DFT results

With ωB97M-V//ωB97X-D3(BJ), we obtain for gaseous Y(iPr)Cl2 (name: dichloro(isopropyl)yttrium) an Y 5s contribution to the orbital occupied by the extra electron at the optimized anion geometry of 40 %, an Y 4d contribution to the orbital occupied by the extra electron at the optimized anion geometry of 30 %, a proportion of the added electron's orbital lying outside the occupied shells of the free atoms at the optimized anion geometry of 24 % and an excess-electron orbital RMS radius (optimised anion) of 2.3 Å.
With ωB97M-V//ωB97X-D3(BJ), we obtain for gaseous Y(NH2)(NEtMe)2 (name: amidobis(ethylmethylamido)yttrium) an Y 5s contribution to the orbital occupied by the extra electron at the optimized anion geometry of 42 %, an Y 4d contribution to the orbital occupied by the extra electron at the optimized anion geometry of 21 %, a proportion of the added electron's orbital lying outside the occupied shells of the free atoms at the optimized anion geometry of 32 % and an excess-electron orbital RMS radius (optimised anion) of 2.9 Å.